First-principles data

| Crystal | Case | Theory | Remark | Defect formation energy at mid-gap [eV] | Favoured charge state with the Fermi energy at the middle of the band gap [e] |
|---|---|---|---|---|---|
| ZnSe | rhodium-on-zinc substitution, with the pure elements as reservoirs | r²SCAN with HSE06 band edges | not checked against measurements | 2.43 | 0.00 |
| luzonite Ga₀.₇₅Al₀.₂₅As | tellurium-on-arsenic substitution, an ordered alloy, with the pure elements as reservoirs | r²SCAN with HSE06 band edges | not checked against measurements | 0.52 | 1 |